Within PBEsol+DMFT, Nb12MoW3 (space group I4/mmm) (biaxially strained by -1% in the (001) plane) is found to have a largest persistent d-electron local moment in the paramagnet of 0.131 μB, a largest equal-time local magnetic moment of any d shell of 1.762 μB and a quasiparticle mass renormalization of 1.089.
Ir5Al (space group P4/mmm) was studied in DFT-PBEsol, where its E_form equals 0.1 eV/atom.
Within DFT-PBEsol, BaCa3Zn2N2As2 (space group Pm) is found to have a CBM effective mass of 0.91 m0.
Within DFT-r2SCAN, Ga5InN6 (space group P2/m) is found to have a CBM effective mass of 0.22 m0.
Within DFT-r2SCAN, TaNi3AlGa (space group Pmmm) is found to have a D(E) averaged from about 0.4 eV below to about 0.4 eV above EF of 0.652 states/eV per atom.
Within DFT-HSE06, Ta2WMo6 (space group C2/m) (uniaxial [001] strain of -1%) is found to have a D(E) averaged from about 0.2 eV below to about 0.2 eV above EF of 0.385 states/eV per atom, an energy difference ΔE with respect to the unstrained lattice of 1.638 meV atom⁻¹ and a stress along the uniaxial loading direction (positive for tension) of -3.247 GPa.
Cr2Ni3 (space group I4/mmm) was studied in SevenNet-l3i5 (machine-learned potential), where its E_form equals 0.0 eV/atom.
Ti3NbSi2 (space group Cmmm) was studied in PET-OMat-S (machine-learned potential), where its polycrystalline shear wave velocity equals 4.216 km/s and its Debye temperature derived from elastic moduli equals 554.4 K.